{"formula": "a-InGaZnO₄ slab with 6.9 surface OH per nm²", "case": "butanethiol adsorbed, supercell area of 1.16 nm²", "xc": "r2SCAN+rVV10", "remark": "one patch of a glass that a learned potential made; the slab has a lower form", "shortest distance from the molecule's S to the surface's Ga [Å]": 2.69, "shortest distance from the molecule's H to the surface's O [Å]": 1.97, "total Bader charge of the adsorbed molecule [e]": 0.09}